Computed values

| Formula | Space group | Functional | Result |
|---|---|---|---|
| InBiTe | Pnma, No. 62 | r2SCAN | a-axis length 17.43 Å; lattice constant b 4.432 Å; c-axis length 5.605 Å; volumetric mass density 6.926 g/cc; average nearest-neighbor distance 2.877 Å; closest atom–atom distance 2.862 Å |
| Sc4GeCBi | P21/m, No. 11 | r2SCAN | a-axis length 6.249 Å; lattice constant b 6.263 Å; c-axis length 7.940 Å |